Calculated properties

compound & symmetry & system & functional & remark & result & observed \\
\hline
rhombohedral Y$_2$SbSe & R-3m & - & PET-OMat-S (machine-learned potential) & without LO-TO splitting & maximum zone-center phonon frequency (no LO-TO splitting) 181 cm⁻¹ & - \\
tetragonal LiLuOS & P4/nmm & - & PBEsol & - & volume 14.7 Å^3/atom & - \\
cubic MgPo & F-43m & - & r2SCAN & - & length of lattice vector a 6.657 Å; ρ 5.253 g/cm^3; average nearest-neighbor distance 2.882 Å & MgPo (NiAs type, P63/mmc): density = 6.7 g/cm³ (calculated from lattice parameters) \\
tetragonal WRu$_3$Si$_2$ & P4/mmm & - & PET-OMat-S (machine-learned potential) & - & E$_{form}$ -0.44 eV atom⁻¹ & - \\
monoclinic Ti$_2$V$_3$C$_4$ & C2/m & at 4 gigapascals & PET-OMAD-S (machine-learned potential) & without LO-TO splitting & maximum zone-center phonon frequency (no LO-TO splitting) 749 cm⁻¹ & - \\
Ti2Ge & I4/mmm & - & vdW-DF-cx & doubtful: it includes the strain energy of another functional's geometry & E$_{form}$ -0.63 eV atom⁻¹ & - \\
TlRbSe & F-43m & - & DD-RSH-CAM & - & theoretical electronic band gap 2.28 eV & - \\
tetragonal Ti$_2$Ru$_3$Al & P4/mmm & - & PET-OMat-S (machine-learned potential) & - & lowest optical phonon frequency at Γ (imaginary shown as negative) 113.0 cm⁻¹ & - \\